First-principles data

tetragonal (P42/nmc) ZrO2 with La on 3.12% of the cation sites, Al on 3.12% of the cation sites and compensating vacancies on 1.56% of the O sites (stress-free, one quasi-random Zr30LaAlO63 cell) was studied in r2SCAN+rVV10, where its average Bader charge per La atom equals 2.15 e, its average Bader charge per Zr atom equals 2.69 e, its average Bader charge per Al atom equals 2.58 e and its average Bader charge per O atom equals -1.36 e. Within r2SCAN+rVV10, La,Al-codoped polar orthorhombic (Pca2_1) ZrO₂ with La on 6.25% and Al on 6.25% of the cation sites and compensating vacancies on 3.12% of the O sites (relaxed lattice parameters and positions (zero stress), one Zr₂₈La₂Al₂O₆₂ SQS, no configurational averaging) (remark: the polar phase is strongly distorted) is found to have an average Bader charge per La atom of 2.15 e, an average Bader charge per Zr atom of 2.68 e, an average Bader charge per Al atom of 2.58 e and an average Bader charge per O atom of -1.36 e. Within r2SCAN+rVV10, antipolar orthorhombic (Pbca) Hf0.5Zr0.5O2 with La on 3.12% of the cation sites and Ta on 3.12% of the cation sites (stress-free, one quasi-random Hf15Zr15LaTaO64 cell) is found to have an average Bader charge per La atom of 2.15 e, an average Bader charge per Hf atom of 2.73 e, an average Bader charge per Zr atom of 2.69 e, an average Bader charge per Ta atom of 3.04 e and an average Bader charge per O atom of -1.35 e. Within r2SCAN+rVV10, P42/nmc tetragonal HfO₂ containing 6.25% lanthanum and 6.25% niobium on the metal sites (epitaxially strained to the (001) plane of the polar phase at -2% biaxial strain, in its own lowest-energy orientation, single Hf₂₈La₂Nb₂O₆₄ SQS) (remark: the tetragonal cell is distorted, and is tetragonal only on average) is found to have an average Bader charge per La atom of 2.16 e, an average Bader charge per Hf atom of 2.73 e, an average Bader charge per Nb atom of 2.84 e and an average Bader charge per O atom of -1.35 e. Within r2SCAN+rVV10, t-ZrO₂:La (P42/nmc) with 12.5% La on the cation sublattice and 3.12% charge-compensating V_O on the O sublattice (epitaxially strained to the (111) plane of the polar phase at 0% biaxial strain, in its own lowest-energy orientation, single Zr₂₈La₄O₆₂ SQS) (remark: the tetragonal cell is distorted, and is tetragonal only on average) is found to have an average Bader charge per La atom of 2.15 e, an average Bader charge per Zr atom of 2.69 e and an average Bader charge per O atom of -1.35 e. polar orthorhombic (Pca21) Hf₀.₅Zr₀.₅O₂ with La on 6.25% of the cation sites and compensating vacancies on 1.56% of the O sites (epitaxially strained to the (001) plane of the polar phase at +1% biaxial strain, in its own lowest-energy orientation, single Hf₁₅Zr₁₅La₂O₆₃ SQS) was studied in r2SCAN+rVV10, where its average Bader charge per La atom equals 2.14 e, its average Bader charge per Hf atom equals 2.73 e, its average Bader charge per Zr atom equals 2.68 e and its average Bader charge per O atom equals -1.36 e. Within r2SCAN+rVV10, m-phase HfO₂ (P21/c) containing lanthanum at 12.5% and tantalum at 12.5% of all cations (relaxed lattice parameters and positions (zero stress), one Hf₂₄La₄Ta₄O₆₄ SQS, no configurational averaging) is found to have an average Bader charge per La atom of 2.13 e, an average Bader charge per Hf atom of 2.72 e, an average Bader charge per Ta atom of 3.02 e and an average Bader charge per O atom of -1.34 e. monoclinic (P21/c) HfO2 with La on 12.5% of the cation sites and F on 6.25% of the anion sites (stress-free, one quasi-random Hf28La4O60F4 cell) was studied in r2SCAN+rVV10, where its average Bader charge per La atom equals 2.17 e, its average Bader charge per Hf atom equals 2.72 e, its average Bader charge per O atom equals -1.36 e and its average Bader charge per F atom equals -0.81 e. P42/nmc HfO₂ containing 3.12 cation% La, 3.12 cation% Al and compensating vacancies on 1.56% of O sites (relaxed lattice parameters and positions (zero stress), one Hf₃₀LaAlO₆₃ SQS, no configurational averaging) was studied in r2SCAN+rVV10 (remark: the tetragonal cell is distorted, and is tetragonal only on average), where its average Bader charge per La atom equals 2.16 e, its average Bader charge per Hf atom equals 2.73 e, its average Bader charge per Al atom equals 2.59 e and its average Bader charge per O atom equals -1.38 e. polar orthorhombic (Pca21) ZrO2 with La on 6.25% of the cation sites, compensating vacancies on 1.56% of the O sites and uncompensated vacancies on 1.56% of the O sites (stress-free, one quasi-random Zr30La2O62 cell) was studied in r2SCAN+rVV10, where its average Bader charge per La atom equals 2.04 e, its average Bader charge per Zr atom equals 2.65 e and its average Bader charge per O atom equals -1.35 e. Within r2SCAN+rVV10, polar orthorhombic (Pca21) HfO₂ with La on 3.12% of the cation sites and F on 1.56% of the anion sites (relaxed lattice parameters and positions (zero stress), one Hf₃₁LaO₆₃F SQS, no configurational averaging) is found to have an average Bader charge per La atom of 2.16 e, an average Bader charge per Hf atom of 2.73 e, an average Bader charge per O atom of -1.37 e and an average Bader charge per F atom of -0.81 e. monoclinic (P21/c) HfO2 with La on 3.12% of the cation sites and Ta on 3.12% of the cation sites (stress-free, one quasi-random Hf30LaTaO64 cell) was studied in r2SCAN+rVV10, where its average Bader charge per La atom equals 2.14 e, its average Bader charge per Hf atom equals 2.72 e, its average Bader charge per Ta atom equals 3.04 e and its average Bader charge per O atom equals -1.36 e. Within r2SCAN+rVV10, monoclinic (P21/c) ZrO2 with La on 6.25% of the cation sites and compensating vacancies on 1.56% of the O sites (clamped to the polar phase's (001) plane at -2% biaxial strain, in its own lowest orientation, one quasi-random Zr30La2O63 cell) is found to have an average Bader charge per La atom of 2.13 e, an average Bader charge per Zr atom of 2.67 e and an average Bader charge per O atom of -1.34 e. antipolar Pbca Hf₀.₅Zr₀.₅O₂ co-doped with 12.5% La and 6.25% Ce on the cation sublattice and charge-compensated by 3.12% vacancies on the O sublattice (relaxed lattice parameters and positions (zero stress), one Hf₁₃Zr₁₃La₄Ce₂O₆₂ SQS, no configurational averaging) was studied in r2SCAN+rVV10 (remark: the antipolar phase is strongly distorted), where its average Bader charge per La atom equals 2.15 e, its average Bader charge per Hf atom equals 2.72 e, its average Bader charge per Zr atom equals 2.68 e, its average Bader charge per Ce atom equals 2.40 e and its average Bader charge per O atom equals -1.35 e. Within r2SCAN+rVV10, antipolar Pbca ZrO₂ co-doped with 3.12% La and 3.12% Y on the cation sublattice and charge-compensated by 1.56% vacancies on the O sublattice (relaxed lattice parameters and positions (zero stress), one Zr₃₀LaYO₆₃ SQS, no configurational averaging) is found to have an average Bader charge per La atom of 2.12 e, an average Bader charge per Zr atom of 2.69 e, an average Bader charge per Y atom of 2.25 e and an average Bader charge per O atom of -1.35 e. Within r2SCAN+rVV10, polar orthorhombic (Pca21) HfO2 with La on 6.25% of the cation sites, Sc on 6.25% of the cation sites and compensating vacancies on 3.12% of the O sites (stress-free, one quasi-random Hf28La2Sc2O62 cell) is found to have an average Bader charge per La atom of 2.12 e, an average Bader charge per Hf atom of 2.72 e, an average Bader charge per Sc atom of 2.14 e and an average Bader charge per O atom of -1.37 e.